amorphous Si0.59Sr0.3K0.06P0.05Ox
functional: r2SCAN
remark: a learned potential made the glass
DC dielectric constant: 7.17

amorphous Ge0.4Si0.21Te0.21Se0.18
functional: r2SCAN
remark: a learned potential made the glass
DC dielectric constant: 18.2

amorphous Ge25As14Te33Se28
functional: r²SCAN with HSE06's shift
remark: a learned potential made the glass; this method failed a lab check: Tauc gap, between like materials
theoretical Tauc gap energy ET: 0.894 eV

amorphous As0.41Te0.395Se0.195
functional: a learned potential
density ρ: 5.015 g/cm^3
atomic density: 31.29 atoms/nm³
⟨CN⟩: 2.48